crystal  space group  case  method  result
ScGaIn2O6  P-6m2  1 + 1 superlattice  DFT-PBEsol  cell volume per atom 12.2 Å³/atom
GaSe  -  2D form, two layers, parallel, Se over Se  PBE+D3(BJ)  calculated smallest valence-to-conduction band gap at the same k-point 1.733 eV